| Formula | Symmetry | Case | Functional | Remark | E_vac − E_CBM [eV] |
|---|---|---|---|---|---|
| AsGaInN | Pmc2₁ | (110) surface plane, slab thickness = 13.2 Å | N12 | - | 4.35 |
| MgHgZn2Te4 | P3m1 | (11-20) surface, 4.4 Å film | PBEsol | - | 3.23 |
| Mg₂PbS₃ | - | (11-20)-oriented slab, thickness t ≈ 8 Å (ordered-cell indices), Zn substitution at the outermost Pb sites | HSE06 | - | 4.15 |
| AgBaNaSe₄Sn | I-4 | (100) surface plane, slab thickness = 11.1 Å | mBEEF | - | 4.18 |
| GaInSeTe | P3m1 | freestanding sheet, 1 monolayer | r2SCAN+D3(BJ) | doubtful | 4.63 |
| CGe₄Si₅ | Cm | (010) surface plane, slab thickness = 3.7 Å | LDA | - | 4.39 |
| Ge₃SeTe₂ | P3m1 | (11-20) surface plane, slab thickness = 8.2 Å | BEEF-vdW | - | 4.26 |
| AgInTe2 | Pna21 | (010) surface, 9.1 Å film | r2SCAN+D3(BJ)-ATM | - | 3.89 |
| KHS | R3m | (11-20) surface, 4.9 Å film | HISS | - | 1.48 |
| zinc titanium nitride | Pna2₁ | (010) surface plane, slab thickness = 16.2 Å | LDA | - | 2.95 |
| RbSe₂Ti | - | (001)-oriented slab, thickness t ≈ 8 Å (ordered-cell indices), S substitution at the outermost Se sites | LDA | - | 3.74 |
| ClO₂U | - | freestanding sheet | TASK | - | 5.77 |
| AgInTe₃Zr | P2₁/m | (010) surface plane, slab thickness = 4.1 Å | mBEEF | - | 4.43 |
| Mg₂SeTe | R-3m | (11-20) surface plane, slab thickness = 10.0 Å | HSE06 | - | 3.96 |
| CdGeK₂Se₄ | I-42m | (100) surface plane, slab thickness = 4.0 Å | r2SCAN+D3(BJ) | - | 3.22 |
| AsSeCl | - | sheet | TASK | - | 4.13 |